Calculated properties

## BaO$_3$PtSr [C2/m], substitutional P impurity at the O site (site 2 of 3), site fraction 1/18
CAM-B3LYP results
calculated widest DOS gap near the Fermi level E$_F$: 3.991 eV
calculated energy separation between the highest filled and lowest empty states: 3.991 eV
net spin magnetization integrated over the cell: 1 Bohr magnetons
maximum local spin moment: 0.359 Bohr magnetons

## Au$_3$Cr [I4/mmm], neutral Cr on the Au site (site 2 of 3), Cr-rich environment, 32 atoms per supercell
PET-OMat-S (machine-learned potential) results
remark: doubtful
defect formation energy: 0.96 eV